Calculated properties

[transition-state theory on HSE06-D3(BJ)//r2SCAN+rVV10] SiOCH model surface of methylated a-SiO₂ (2.8 Si-CH₃/nm², 1.4 OH/nm²), reaction O-H* + TaCl5 → O-TaCl4* + HCl at a full inhibitor layer of (dimethylamino)trimethylsilane (bound by SiMe3(NMe2) + H* → SiC3H9* + C2H7N; 0.7 per nm²), A = 1.45 nm², P = 10 Pa (remark: not checked against measurements; one patch of a glass that a learned potential made; the slab may have a lower form; with estimated vibrations): log10(k/s⁻¹) from the adsorbed state at 400 °C = -3.2
[transition-state theory on optB88-vdW//r2SCAN+rVV10] clean (100) surface of TiN, reaction Ru(tmm)(CO)3 → Ru(tmm)(CO)2* + CO* (Ru(tmm)(CO)3 = tricarbonyl(trimethylenemethane)ruthenium) at a full inhibitor layer of hexanethiol (bound by HexSH → C6H13S* + ½ H2; 5.6 per nm²), less one molecule per cell,, A = 1.78 nm², P = 10 Pa (remark: not checked against measurements; a higher saddle may lie on the way; from a constrained structure, not a true saddle; its electronic state is in doubt; with estimated vibrations): log10(k/s⁻¹) from the adsorbed state at 250 °C = -11.5
[transition-state theory on optB88-vdW//r2SCAN+rVV10] NH₂/NH-terminated amorphous Si₃N₄ (4.3 NH₂/nm², 4.3 NH/nm²), reaction Mo(CO)6 → Mo(CO)5* + CO at a full inhibitor layer of CF3COOH (bound by CF3COOH + NH2* → C2O2F3* + NH3; 3.4 per nm²), less one molecule per cell,, A = 1.16 nm², P = 10 Pa (remark: not checked against measurements; its edge-sharing tetrahedra may be unusually reactive; one patch of a glass that a learned potential made; the slab has a lower form; with estimated vibrations): log10(k/s⁻¹) from the adsorbed state at 250 °C = -1.9
[transition-state theory on ωB97M-V//r2SCAN+rVV10] OH-terminated amorphous HfO₂ (6.7 OH nm⁻²), reaction SiH3Me → SiH2Me* + H* (SiH3Me = methylsilane), A = 1.19 nm², P = 10 Pa (remark: r2SCAN+rVV10 missed its lab check on sticking probabilities; one patch of a glass that a learned potential made; with estimated vibrations): log10(k/s⁻¹) from the adsorbed state at 250 °C = 3.5
[transition-state theory on optB88-vdW//r2SCAN+rVV10] bare Ru(0001) surface, reaction phenol → C6H5O* + H* (by C-H scission), A = 1.01 nm², P = 10 Pa (remark: r2SCAN+rVV10 missed its lab check on sticking probabilities; with estimated vibrations): log10(k/s⁻¹) from the adsorbed state at 250 °C = 5.9
[transition-state theory on optB88-vdW//r2SCAN+rVV10] amorphous Al2O3 with 7.2 OH per nm², reaction Mo(PhEt)2 → Mo(PhEt)* + PhEt (Mo(PhEt)2 = bis(ethylbenzene)molybdenum), 2.22 nm² cell, gas at 10 Pa (remark: r2SCAN+rVV10 missed its lab check on sticking probabilities; a lower path may exist; one patch of a glass that a learned potential made; other bonds change too; the saddle may be that of another motion; the slab has a lower form; with estimated vibrations): log10(k/s⁻¹) from the adsorbed state at 250 °C = -8.3
[transition-state theory on rev-vdW-DF2//r2SCAN+rVV10] bare W(110), reaction [C4H12NSi]* + Zr(NMe2)4 → NMe2* + [C4H12NSi]Zr(NMe2)3* (Zr(NMe2)4 = tetrakis(dimethylamido)zirconium) at a full inhibitor layer of bis(dimethylamino)dimethylsilane (bound by SiMe2(NMe2)2 → SiC4H12N* + C2H6N*; 1.3 per nm²), 1.48 nm² cell, gas at 10 Pa (remark: not checked against measurements; from a constrained structure, not a true saddle; with estimated vibrations): log10(k/s⁻¹) from the adsorbed state at 250 °C = -20.1